When a surface Rh atom (bonded to 9 Rh, and to Mg of the adsorbate; level with the adsorbate-free surface's top heavy atom; one of 3 alike) beside reacted MgCp2 (split into C5H5Mg (on Rh) and C5H5 (on Rh)) on bare Rh(111) surface (coverage 1.01 per nm²) is calculated with r2SCAN ΔSCF on r2SCAN+rVV10 geometries (remark: its lab check passed, but had no case like this; other products may be lower), the EB(Rh 3d5/2) (EF = 0, calibrated to one experimental line) is 306.80 eV, the rhodium 3d5/2 core-electron binding energy shift (ΔCEBE) from the same level in the substrate is -0.42 eV, the initial-state part of BE(Rh 3d5/2) − BE(substrate Rh 3d5/2) is -0.51 eV and the ΔBE_final(Rh 3d5/2) vs. substrate peak is 0.09 eV.